Ba2SnPbO6 in I4/m | SevenNet-l3i5 (machine-learned potential) (remark: doubtful: the cell and its end members may not have kept one structure) | mixing enthalpy with respect to I4/mcm BaPbO3 and I4/mcm BaSnO3: 12.99 meV per atom